{"compound": "amorphous In-Zn-O with In:Zn = 1:3", "system": "O atom (bonded to 1 In and 3 Zn; 2.62 Å from the defect) at an O vacancy with one H 2.1 Å away (charge -1; as H on metal; the missing O was bonded to 2 In and 2 Zn; the metals nearest to the vacant site are Zn at 1.7 Å, In at 2.0 Å, Zn at 2.3 Å, In at 2.6 Å and Zn at 2.6 Å)", "method": "r²SCAN", "remark": "not checked against measurements; a learned potential made the glass; it may ionize in a larger cell; metals trap two of the electrons, and in HSE06 such forms are almost never as stable as charge +1; without the cell's charged background, about 0.2 eV higher per unit of positive charge; with the core hole its sign may differ", "initial-state ΔBE(O 1s) vs. the O mean in the defect-free film [eV]": 0.24, "change in the atom's initial-state O 1s binding energy on introducing the defect [eV]": -0.35}
{"compound": "amorphous InGaZnO_x (In/Ga/Zn molar ratio 1/4/1)", "system": "O atom (bonded to 1 In and 2 Ga; 3.23 Å from the defect) at an O vacancy (charge +2; the missing O was bonded to 2 Ga and 1 Zn; nearest metals Ga at 2.2 Å, Zn at 2.5 Å, Ga at 2.9 Å, Ga at 3.0 Å and Ga at 3.2 Å)", "method": "r²SCAN", "remark": "not checked against measurements; a learned potential made the glass; includes a lasting rearrangement of the glass; without the cell's charged background, about 0.2 eV higher per unit of positive charge; with the core hole its sign may differ", "initial-state ΔBE(O 1s) vs. the O mean in the defect-free film [eV]": -0.56, "change in the atom's initial-state O 1s binding energy on introducing the defect [eV]": -0.28}
{"compound": "amorphous In-Zn-O with In:Zn = 5:1", "system": "O atom (bonded to 4 In; to 3 In without the defect; 3.06 Å from the defect) at an O vacancy (charge +2; the missing O was bonded to 4 In; nearest metals In at 1.8 Å, In at 2.4 Å, In at 2.9 Å, In at 3.0 Å and Zn at 3.2 Å)", "method": "r²SCAN", "remark": "not checked against measurements; a learned potential made the glass; without the cell's charged background, about 0.2 eV higher per unit of positive charge; with the core hole its sign may differ", "initial-state ΔBE(O 1s) vs. the O mean in the defect-free film [eV]": 0.06, "change in the atom's initial-state O 1s binding energy on introducing the defect [eV]": 0.41}
{"compound": "amorphous InGaZnO_x (In/Ga/Zn molar ratio 1/1/2)", "system": "O atom (bonded to 1 In, 2 Ga and 1 Zn; 3.52 Å from the defect) at an O vacancy (charge 0; the missing O was bonded to 2 In and 1 Ga; nearest metals Ga at 1.5 Å, In at 1.7 Å, In at 2.2 Å, Ga at 3.3 Å and Ga at 3.5 Å)", "method": "r²SCAN", "remark": "not checked against measurements; a learned potential made the glass; with the core hole its sign may differ", "initial-state ΔBE(O 1s) vs. the O mean in the defect-free film [eV]": 0.17, "change in the atom's initial-state O 1s binding energy on introducing the defect [eV]": -0.02}
{"compound": "amorphous In-Ga-Zn oxide (In:Ga:Zn = 3:2:1)", "system": "O atom (bonded to 2 In and 1 Ga; 3.57 Å from the defect) at interstitial H (charge -1; as H on metal; nearest metals Ga at 1.7 Å, In at 2.1 Å, In at 2.1 Å, In at 2.9 Å and Ga at 3.2 Å)", "method": "r²SCAN", "remark": "not checked against measurements; a learned potential made the glass; usually not the lowest form at this charge; without the cell's charged background, about 0.2 eV higher per unit of positive charge; with the core hole its sign may differ", "initial-state ΔBE(O 1s) vs. the O mean in the defect-free film [eV]": -0.05, "change in the atom's initial-state O 1s binding energy on introducing the defect [eV]": 0.06}
{"compound": "amorphous In-Ga-Zn oxide (In:Ga:Zn = 10:1:1)", "system": "O atom (bonded to 4 In; 3.87 Å from the defect) at interstitial H (charge -1; as H on metal; nearest metals In at 1.7 Å, In at 2.0 Å, In at 3.1 Å, In at 3.5 Å and Ga at 3.7 Å)", "method": "r²SCAN", "remark": "not checked against measurements; a learned potential made the glass; usually not the lowest form at this charge; without the cell's charged background, about 0.2 eV higher per unit of positive charge; with the core hole its sign may differ", "initial-state ΔBE(O 1s) vs. the O mean in the defect-free film [eV]": -0.51, "change in the atom's initial-state O 1s binding energy on introducing the defect [eV]": -0.10}
{"compound": "amorphous InGaZnO_x (In/Ga/Zn molar ratio 4/1/1)", "system": "O atom (bonded to 3 In; 2.88 Å from the defect) at interstitial H (charge -1; as H on metal; nearest metals In at 1.8 Å, In at 3.1 Å, In at 3.4 Å, In at 3.5 Å and In at 3.5 Å)", "method": "r²SCAN", "remark": "not checked against measurements; a learned potential made the glass; usually not the lowest form at this charge; without the cell's charged background, about 0.2 eV higher per unit of positive charge; with the core hole its sign may differ", "initial-state ΔBE(O 1s) vs. the O mean in the defect-free film [eV]": -0.62, "change in the atom's initial-state O 1s binding energy on introducing the defect [eV]": -0.11}
{"compound": "amorphous In-Zn-O with In:Zn = 2:1", "system": "O atom (bonded to 3 In and 1 Zn; 3.81 Å from the defect) at two interstitial H from a split H2 (charge 0; as one H on metal and a hydroxyl; the metals nearest to either H are Zn at 1.6 Å, Zn at 1.7 Å, In at 2.6 Å, Zn at 2.6 Å and In at 2.6 Å)", "method": "r²SCAN", "remark": "not checked against measurements; a learned potential made the glass; with the core hole its sign may differ", "initial-state ΔBE(O 1s) vs. the O mean in the defect-free film [eV]": 0.46, "change in the atom's initial-state O 1s binding energy on introducing the defect [eV]": -0.03}